Simulation summary

* BaRh2Si9(021) in C2/c, Si-terminated, with BaRh beneath, from the bulk band edges: HSE06 ionization potential 4.09 eV
* NdMgPt(11-20) in P-62m, Mg-terminated, with 2 Nd beneath: r2SCAN work function 2.91 eV
* SrThBr6 in Pmma, Tm at the Th position (Tm_Th), defect formation energy minimized over growth conditions: r2SCAN+rVV10 with HSE06 band edges (remark: further charges may be stable) formation energy with Fermi level at valence band top (charge 0) 1.68 eV, formation energy with Fermi level at valence band top (charge -1) 2.65 eV
* Sc2Mn3Ru(20-1) in C2/m, terminated by half a layer of Mn, with Sc beneath: r2SCAN surface energy 1.97 J/m²
* orthorhombic GeS2 in Fdd2, Al at the Ge position (Al_Ge), Wyckoff position 8a (0, 0, 0): r2SCAN+rVV10 with HSE06 band edges emission width at 300 K (electron capture at charge 0) 0.49 eV
* SrTeO4 in Pbcn, N at the O position (N_O), Wyckoff position 8d at (0.19, 0.46, 0.57), chemical potential limit that minimizes the defect formation energy: r2SCAN with HSE06 band edges formation energy with Fermi level in mid gap 4.28 eV
* CuFeS2 in I-42d, (110) surface, ending in CuFeS2 over CuFeS2: r2SCAN moment within spheres of topmost atoms (Fe) 3.34 μB
* ordered CuBSe0.5S1.5 in C2, H interstitial defect (H_i), defect formation energy minimized over growth conditions: r2SCAN with HSE06 band edges formation energy with Fermi level in mid gap 1.87 eV
* LiPrO2 in P21/c, Pr on Li's site: r2SCAN with HSE06 band edges (remark: further charges may be stable) emission width at 300 K (hole capture at charge +1) 0.57 eV
* Ba3As4(101) in Fdd2, terminated by 2 As, with 3 Ba beneath: r2SCAN+rVV10 work function 3.61 eV
* NbBr4(20-1) in C2/m, terminated by 3 Br, with Br beneath, from the bulk band edges: r2SCAN+rVV10 electron affinity 5.32 eV
* V3Mn2Ru(001) in P4/mmm, terminated by half a layer of Ru, with V beneath: r2SCAN outer atoms move out from slab middle (Ru) -0.23 Å
* Ag2CdSnSeS3 in Cm, F at the S position (F_S), Wyckoff position 2a (0.86, 0, 0.72): r2SCAN+rVV10 with HSE06 band edges transition level above valence band (+1/-1) 0.92 eV, transition level below conduction band (+1/-1) 0.21 eV
* LaScSb in I4/mmm, (101) surface, ending in half a plane of Sc over La: r2SCAN+rVV10 moment within spheres of topmost atoms (Sc) 0.56 μB, moment within spheres of topmost atoms (La) 0.20 μB
* rhombohedral perovskite BiAlO3, F at the O position (F_O): r2SCAN with HSE06 band edges (remark: further charges may be stable) unpaired electrons (charge +1) 0.00, unpaired electrons (charge 0) 1
* Sr2V0.733Rh0.267O4 in I4/mmm, random alloy: r2SCAN+U mixing energy -26.6 meV/atom, interaction parameter -0.951 eV per shared site, net spin moment 0.07 μB/atom, density 5.42 g/cm³, volume above Vegard's law -1.0 %
* As2SeS2 in P21/c, Se-on-As antisite defect (Se_As), crystallographic site 4e, x/a = 0.05, y/b = 0.13, z/c = 0.28: HSE06 transition level above valence band (+1/0) 1.07 eV, transition level below conduction band (+1/0) 0.73 eV, transition level above valence band (0/-1) 1.07 eV, transition level below conduction band (0/-1) 0.72 eV
* Ca2AuZn7 in P-4m2, Au and Zn on each other's sites, charge: 0: r2SCAN energy to exchange two nearby atoms -0.16 eV
* Zr3NiRhPdAl3(11-21) in P-6, NiAl-terminated, with Zr beneath and, on the other side, RhPd-terminated, with 2 Zr beneath: r2SCAN mean surface energy 1.84 J/m², mean tensile surface stress averaged over directions 1.8 N/m
* FeSi-type RuSi, Ge at the Si position (Ge_Si), defect formation energy minimized over growth conditions: r2SCAN with HSE06 band edges formation energy with Fermi level in mid gap 0.12 eV
* RbAuBr4 in P21/c, O on Br's site, site 4e at 0.46 0.7 0.33: r2SCAN+rVV10 with HSE06 band edges transition level above valence band (+1/0) 1.23 eV, transition level below conduction band (+1/0) 1.20 eV, transition level above valence band (0/-1) 1.79 eV, transition level below conduction band (0/-1) 0.65 eV
* ordered AlSb0.5As0.5 in P-4m2, Sb-on-Al antisite defect (Sb_Al), defect formation energy minimized over growth conditions: r2SCAN+rVV10 with HSE06 band edges formation energy with Fermi level in mid gap 1.62 eV
* cubic BaZrO3(110) in Pm-3m, terminated by half a layer of O, with BaZrO beneath, from the bulk band edges: HSE06 electron affinity 2.25 eV
* SrNH in Pnma, interstitial H: r2SCAN with HSE06 band edges (remark: further charges may be stable) transition level above valence band (+1/-1) 2.22 eV, transition level below conduction band (+1/-1) 0.96 eV